DFT results

Ag<sub>6</sub>Mg<sub>2</sub>Ni<sub>3</sub>O<sub>8</sub> (No. 10) / DFT (r2SCAN) / formation energy -1.09 eV/atom
MnWN<sub>2</sub> (No. 194) / DFT (r2SCAN) / formation energy -0.63 eV/atom
Bi<sub>6</sub>Mg<sub>3</sub>Te<sub>2</sub>Br<sub>8</sub> (No. 2) / DFT (r2SCAN) / formation energy -0.94 eV/atom
Mn<sub>2</sub>IrPt<sub>2</sub>Al<sub>2</sub> (No. 139) / DFT (r2SCAN) / formation energy -0.81 eV/atom
LiFeSe<sub>2</sub> (No. 122) / hybrid DFT (HSE06) / formation energy -0.85 eV/atom
Si<sub>4</sub>As<sub>2</sub>S<sub>11</sub> (No. 38) / DFT (r2SCAN) / formation energy -0.55 eV/atom
La<sub>3</sub>Pt<sub>7</sub>Al<sub>2</sub> (No. 166) / DFT (PBE) / formation energy -1.08 eV/atom
BaPt<sub>2</sub>B<sub>2</sub> (No. 70) / DFT (r2SCAN) / formation energy -0.52 eV/atom